Simulation summary

Within rev-vdW-DF2, the reaction SiBr2Cl2* → SiBrCl2* + Br* on Mo/Si-terminated tetragonal MoSi2(110) (remark: the saddle has no imaginary mode on a rigid slab; the barrier may be too low, as DFT didn't follow the whole path) is found to have a length of the breaking Si-Br bond in the transition state of 4.08 Å, a net Bader charge of the adsorbate at the transition state of -0.99 e and a zero-point energy contribution to the forward activation barrier of 0.00 eV.
the Br-loss step SiBr3Cl* → SiBr2Cl* + Br* on the ScSi(010) slab (Sc/Si-terminated, bulk cell edges c < a < b) was studied in rev-vdW-DF2 (remark: it probably has a faster way to split; the saddle is mainly another motion than the bond's breaking), where its length of the breaking Si-Br bond in the transition state equals 2.68 Å, its ν‡ (magnitude of the imaginary frequency, fixed slab) equals 12 cm-1, its net Bader charge of the adsorbate at the transition state equals -1.60 e and its zero-point energy contribution to the forward activation barrier equals 0.00 eV.